First-principles data

r²SCAN on HSE06 geometries gives the In_Si–Au_Si center in Si (charge 0, spin 1, about C3v symmetry, nucleus: Si with 4 Si at 2.35 to 2.36 Å, 5.72 Å from the atom with the most spin, mean of 3 alike) (remark: the ground state is unsure) a net unpaired spin inside the atomic Voronoi polyhedron of 0.021 electrons.

DD-PBE0 on HSE06 geometries gives Hf on Zr's site next to Mg on Zr's site in monoclinic ZrO2 in P21/c (charge -1, spin 1/2, about C1 symmetry, nucleus: Hf with 7 O at 2.05 to 2.23 Å, part of the defect, 2.23 Å from the atom with the most spin) (remark: this charge is never the stable one) a net unpaired spin inside the atomic Voronoi polyhedron of -0.012 electrons.

r²SCAN on HSE06 geometries gives Tc on Si's site in zinc-blende SiGe in F-43m (an ordered alloy, charge 0, spin 1/2, about D2d symmetry, nucleus: Si with 4 Ge at 2.40 to 2.41 Å, 3.93 Å from the atom with the most spin, mean of 4 alike) a net unpaired spin inside the atomic Voronoi polyhedron of 0.022 electrons.

DD-PBE0 on HSE06 geometries gives the C_O–C_O center in sapphire (Al2O3) (charge +1, spin 1/2, about C1 symmetry, nucleus: Al with 5 O at 1.86 to 1.98 Å and 1 C at 2.04 Å, 2.04 Å from the atom with the most spin) a net unpaired spin inside the atomic Voronoi polyhedron of 0.032 electrons.

HSE predicts that the Vac_C–S_C center in 4H-SiC (4H polytype, charge +1, spin 1/2, on the hexagonal site of C and the quasi-cubic site of C, about Cs symmetry, nucleus: Si with 4 C at 1.87 to 1.90 Å, 3.07 Å from the atom with the most spin, mean of 2 alike) has a net unpaired spin inside the atomic Voronoi polyhedron of 0.012 electrons, a local s-channel spin population (PAW-sphere projection) of 0.001 electrons, an integrated p spin density inside the atomic PAW sphere of 0.006 electrons and a d-orbital spin population in the atom's PAW sphere of 0.004 electrons.

HSE predicts that the Hf_Y–Ca_Y center in bixbyite Y2O3 (charge -1, spin 1/2, on the Y site with 6 O at a mean 2.28 Å and the Y site with 6 O at a mean 2.28 Å, about C1 symmetry, nucleus: Y with 6 O at 2.24 to 2.39 Å, 3.8 Å from the atom with the most spin) has a net unpaired spin inside the atomic Voronoi polyhedron of 0.128 electrons, a local s-channel spin population (PAW-sphere projection) of 0.005 electrons, an integrated p spin density inside the atomic PAW sphere of 0.019 electrons, a d-orbital spin population in the atom's PAW sphere of 0.059 electrons and a f-orbital spin population in the atom's PAW sphere of 0.004 electrons.

PBEsol on HSE06 geometries gives the Hf_La–F_O center in hexagonal La2O3 in P-3m1, no. 164 (charge -1, spin 1/2, on the O site with 6 La at a mean 2.73 Å, about C1 symmetry, nucleus: La with 7 O at 2.32 to 2.73 Å, 3.85 Å from the atom with the most spin) (remark: the cell is far too small for this state) a net unpaired spin inside the atomic Voronoi polyhedron of 0.006 electrons.

r²SCAN on HSE06 geometries gives the N_C–Mg_C center in diamond (C) (charge +1, spin 1, about C3v symmetry, nucleus: C with 4 C at 1.52 to 1.55 Å, 2.32 Å from the atom with the most spin, mean of 6 alike) a net unpaired spin inside the atomic Voronoi polyhedron of 0.037 electrons.

HSE predicts that the Se_As–O_As center in GaAs (charge +1, spin 1/2, about Cs symmetry, nucleus: Ga with 4 As at 2.44 to 2.46 Å, 4.09 Å from the atom with the most spin, mean of 2 alike) (remark: this charge is never the stable one) has a net unpaired spin inside the atomic Voronoi polyhedron of 0.025 electrons, a local s-channel spin population (PAW-sphere projection) of 0.006 electrons, an integrated p spin density inside the atomic PAW sphere of 0.013 electrons and a d-orbital spin population in the atom's PAW sphere of 0.004 electrons.

r²SCAN on HSE06 geometries gives the Vac_Ga–O_P center in GaP (charge 0, spin 1, about C3v symmetry, nucleus: Ga with 4 P at 2.34 to 2.37 Å, 2.34 Å from the atom with the most spin, mean of 3 alike) a net unpaired spin inside the atomic Voronoi polyhedron of 0.004 electrons.

r²SCAN on HSE06 geometries predicts that an Ag_i center in monoclinic HfO2 in P21/c, no. 14 (charge 0, spin 1/2, about C1 symmetry, nucleus: O with 3 Hf at 2.15 to 2.16 Å and 1 Ag at 2.18 Å, 2.18 Å from the atom with the most spin) (remark: this charge is never the stable one) has a net unpaired spin inside the atomic Voronoi polyhedron of 0.081 electrons.

HSE gives the Vac_Si–Vac_O center in zircon (ZrSiO4) (charge -3, spin 1/2, about Cs symmetry, nucleus: Si with 4 O at 1.63 to 1.64 Å, 2.93 Å from the atom with the most spin) a net unpaired spin inside the atomic Voronoi polyhedron of 0.007 electrons, a local s-channel spin population (PAW-sphere projection) of 0.004 electrons, an integrated p spin density inside the atomic PAW sphere of 0.001 electrons and a d-orbital spin population in the atom's PAW sphere of 0.002 electrons.